Calculated properties

r2SCAN meta-GGA gives Pb$_{2}$SeTe [R$\bar{3}$m, #166] a percentage of the positive CTE contribution offset by negative-Grüneisen modes at 300 K (r2SCAN) of 0.00 %.
r2SCAN meta-GGA gives Bi$_{12}$O$_{20}$Ti [I23, #197] a percentage of the positive CTE contribution offset by negative-Grüneisen modes at 300 K (r2SCAN) of 0.00 %.